- Sc2HfN3 (I4/mmm): HSE06 elastic constant C33 504.4 GPa, elastic constant C44 186.3 GPa, Poisson's ratio ν_H in the Hill approximation 0.191, v_L (polycrystal) 8.058 km s⁻¹, v_t (polycrystal) 4.979 km s⁻¹, Debye temperature from elastic constants 727.7 K
- Ca2WO5 (C2): r2SCAN (remark: doubtful) hole effective mass (harmonic mean over directions) 2.430 m0
- Rb2KAlF6 (P-3m1): PBEsol lowest optical-branch frequency at the BZ center (negative for an imaginary mode) -29.23 cm⁻¹, mean electronic dielectric constant ε_∞ 1.826, orientationally averaged refractive index in the long-wavelength limit 1.351, birefringence (n_e − n_o) -0.018
- Al4SiC4 (P63mc), (0001)-plane biaxial strain: +0.75%: r2SCAN (remark: without LO-TO splitting) highest-frequency Γ mode without LO–TO splitting 916 cm⁻¹